AM05 predicts that intermetallic Ta3Ag (Pm-3n, No. 223) has a calculated E_gap of 0.00 eV. HSE06 predicts that InAl3P4 (I4/mmm) has a calculated E_gap of 0.00 eV. r²SCAN gives LaSc3O6 (lanthanum scandium oxide) (Imm2, No. 44) ((010)-plane biaxial strain: -0.5%) a calculated E_gap of 4.17 eV. r²SCAN predicts that InGa2B2Bi5 (R3m) (+3.6% biaxial strain in the (0001) plane, other dimensions held) has a calculated E_gap of 0.00 eV. HSE06 predicts that K2PbI4 (potassium lead iodide) (Imma, No. 74) has a calculated E_gap of 1.83 eV. optPBE-vdW gives Cr4Mo (R-3m) a calculated E_gap of 0.00 eV. HSE06 predicts that Ru3RhPt2 (P3m1) has a calculated E_gap of 0.00 eV. WC gives intermetallic ZrCoPtAl (F-43m, No. 216) (lattice parameters set to TiCoPtAl values) a calculated E_gap of 0.00 eV. HSE06 gives C5FeSe5 (C2/c, No. 15) a calculated E_gap of 2.24 eV. LDA predicts that Re4Fe7RhSi4 (rhenium iron rhodium silicide) (P-43m, No. 215) has a calculated E_gap of 0.00 eV. HSE06+D3 gives TeP2O6F2 (P-3, No. 147) ((0001)-plane biaxial strain: +1%) a calculated E_gap of 5.05 eV. PBEsol predicts that intermetallic CaAu2Al (P63/mmc, No. 194) (lattice parameters set to CaCu2Al values) has a calculated E_gap of 0.00 eV. HISS gives CaOsCoC2 (calcium osmium cobalt carbide) (I-4m2, No. 119) a calculated E_gap of 0.00 eV. HSE12s predicts that Y5HfN6 (yttrium hafnium nitride) (C2/m, No. 12) has a calculated E_gap of 0.00 eV. GW (G0W0 from PBE) predicts that SbSeBr (P63mc) has a calculated E_gap of 1.39 eV. As measured, SbSeBr (Pnma) has a band gap of 1.92 eV (single crystal, photoconductivity spectrum). HSE06+D3(BJ) gives ZrTiTe4 (P2/m) (-2% uniaxial strain along [001]) a calculated E_gap of 0.00 eV.